Computed values

* the aqueous cleavage of the Si-O bond of SiH(SiH3)2-OH (a cluster model of silicon) by HF with H3O⁺, 3 further explicit waters, etchant at 1 mol/L, its parts already together, associative path: PBE0-D3(BJ)/SMD//B3LYP-D4 (remark: this method missed its lab check) largest free energy barrier at 25 °C measured from the reactants or any preceding minimum 46.6 kJ mol⁻¹, base-10 logarithm of the per-bond Eyring rate in s⁻¹ at 25 °C and a pre-associated etchant concentration of 1 mol L⁻¹ 4.6
* a single Mo adatom on Cu(100) with Ag in a quarter of its top layer: DFT (PBEsol) (remark: the same calculation in r2SCAN+rVV10 missed its lab check on metal adatoms; the adatom is metastable, as it's lower once it enters or rearranges the surface; the added element's arrangement is assumed) adatom binding energy relative to the free atom (negative = bound) -2.959 eV
* hexagonal C (P6$_{3}$/mmc), graphitic phase, under uniaxial tensile stress along [10$\bar{1}$0]: r²SCAN+rVV10 stored elastic energy at 1% elongation 2.8 meV/atom, stored elastic energy at 2.5% elongation 17.5 meV/atom, stored elastic energy at 5% elongation 67.4 meV/atom, stored elastic energy at 7.5% elongation 145.3 meV/atom, stored elastic energy at 10% elongation 246.4 meV/atom, stored elastic energy at 12.5% elongation 365.8 meV/atom
* tetragonal MoSi$_{2}$ (I4/mmm), C11b phase, pure shear stress on the (010) plane in the [100] direction: r2SCAN meta-GGA (remark: past the first instability in r2SCAN) stored elastic energy under 17.5% shear deformation 239.2 meV/atom, stored elastic energy under 21% shear deformation 331.5 meV/atom, stored elastic energy under 24.5% shear deformation 431.0 meV/atom, stored elastic energy under 28% shear deformation 535.6 meV/atom, stored elastic energy under 31.5% shear deformation 641.3 meV/atom, stored elastic energy under 35% shear deformation 757.9 meV/atom
* two-atom system of uncharged Si and La in free space, lowest-lying state found, central collision (b = 0), energy in the centre-of-mass frame: scalar-relativistic ωB97M-V (remark: not checked against measurements) apsis of the collision at 1000 eV 0.563 Å, apsis of the collision at 3000 eV 0.3795 Å
* Mo segregated at the Σ5 (210)[001] symmetric tilt grain boundary in fcc Rh, one solute per 0.81 nm² of boundary area: RPBE (remark: only its sign in r2SCAN was checked against measurements) solute-induced change in the work of separation per solute atom in the Rice-Wang model, solute staying where cleavage leaves it (negative = embrittling) 0.32 eV
* low-density a-InGaZnO$_{4}$ model with ρ = 5.53 g·cm⁻³, hydroxyl's O at interstitial H (charge -1; with two electrons trapped on metals): HSE06 on r²SCAN geometries (remark: such values missed their lab check; a learned potential made the glass; some sites may ionize in a larger cell; some sites aren't minima in HSE06; most sites include a lasting rearrangement of the glass; most sites are probably less stable than at charge +1) size of the quadrupole coupling C_Q of ¹⁷O (mean over the 3 sites where it's bonded to 3 In) 5.33 MHz, site-averaged magnitude of C_Q for ¹⁷O coordinated to 1 In and 1 Ga (4 sites) 6.46 MHz, size of the quadrupole coupling C_Q of ¹⁷O (mean over the 3 sites where it's bonded to 1 In, 1 Ga and 1 Zn) 5.45 MHz, site-averaged magnitude of C_Q for ¹⁷O coordinated to 1 In and 1 Zn (3 sites) 5.83 MHz
* amorphous Si$_{3}$N$_{4}$ film surface with NH$_{2}$ and NH site densities of 4.3 and 4.3 nm⁻², respectively, reaction N-H* + TiBr4 → N-TiBr3* + HBr, supercell area 1.16 nm², p$_{gas}$ = 10 Pa: transition-state theory on HSE06-D3(BJ)//r²SCAN+rVV10 (remark: not checked against measurements; its edge-sharing tetrahedra may be unusually reactive; one patch of a glass that a learned potential made; the adsorbed by-product has given its proton to another atom; the slab has a lower form) E$_{A}$ (Arrhenius) for volatile product desorption at 250 °C 0.68 eV, lg(k$_{des}$/s⁻¹) for gaseous product desorption, T = 250 °C 9.7
* aqueous equilibrium [MoO3(OH)]⁻ + HF ⇌ [MoO3F(H2O)]⁻: DLPNO-CCSD(T)/CBS//B3LYP-D4 plus ωB97M-V/SMD solvation with no outer waters (remark: not checked against measurements, and ωB97M-V/SMD's mean absolute error on binding constants is 8.1 log units) log K at 25 °C 2.4
* (2×1) reconstruction of clean Si(001), band of the rock of GeH3 bonded to Si (mixed with the motion of the slab's own bonds; 2 modes per cell) at the reacting site after the step GeH4(g) → GeH3* + H* (at the two atoms of one dimer (bare Si and bare Si)), computational cell 2.4 nm² in area: r²SCAN+rVV10 (remark: not checked against measurements; this method's intensities are noisy on Si and Ge, and weak ones by twofold or more; the product may have lower forms) I$_{IR}$ per cell (E ⊥ surface) 1.5 km/mol
* CH$_{3}$NCH$_{2}$/Mo(110) adsorption system: rev-vdW-DF2 (remark: this method missed its lab check on binding energies) G$_{ads}$ (harmonic), 10 Pa, 200 °C -1.35 eV, G$_{ads}$ (harmonic), 10 Pa, 300 °C -1.08 eV, G$_{ads}$ (harmonic), 10 Pa, 400 °C -0.81 eV
* reaction Ta((CH3)3CN)(N(CH3)2)2(NH2)* → Ta((CH3)3CN)(N(CH3)2)2(NH)* + H* on N-terminated ε-TaN(10-11): rev-vdW-DF2 r(N···H) of the scissile bond in the transition structure 1.38 Å, ν‡ (magnitude of the imaginary frequency, fixed slab) 1305 cm-1, q$_{ads}$(TS), net Bader charge -0.69 e, ZPVE correction to the forward barrier height -0.24 eV